Calculated properties

DFT (PBEsol) gives cubic I1 Rb1 Se4 (No. 216) a density of states within about 0.2 eV of the Fermi energy of 1.657 states/eV per atom.
DFT (PBE) predicts that C15 SrIr2 has a density of states within about 0.2 eV of the Fermi energy of 1.053 states/eV per atom.
rev-vdW-DF2 predicts that Nb2VRe (P2/m) (+2% uniaxial strain along [010]) has a density of states within about 0.2 eV of the Fermi energy of 0.762 states/eV per atom and a ⟨v_F⟩ of 4.927 10⁵ m/s.
DFT (PBE) predicts that cubic WAl2 intermetallic (No. 225) (remark: doubtful) has a density of states within about 0.2 eV of the Fermi energy of 1.150 states/eV per atom.
optB88-vdW gives orthorhombic Ir1 Ni2 Ru1 Si4 Zr2 (No. 21) a density of states within about 0.2 eV of the Fermi energy of 0.520 states/eV per atom.
DFT (PBEsol) predicts that rhombohedral PdNi intermetallic (No. 166) has a density of states within about 0.2 eV of the Fermi energy of 1.598 states/eV per atom, a ⟨v_F⟩ of 2.932 10⁵ m/s, a spin polarization P close to the Fermi level of -76.60 % and a largest atomic spin magnetic moment of 0.797 μB.
DFT (PBEsol) gives hexagonal CoCu intermetallic (No. 187) a density of states within about 0.2 eV of the Fermi energy of 1.035 states/eV per atom, a ⟨v_F⟩ of 3.120 10⁵ m/s, a spin polarization P close to the Fermi level of -67.28 % and a largest atomic spin magnetic moment of 1.618 μB.
DFT-LDA gives tetragonal CoAl3 intermetallic (No. 123) a density of states within about 0.2 eV of the Fermi energy of 0.458 states/eV per atom and a ⟨v_F⟩ of 5.696 10⁵ m/s.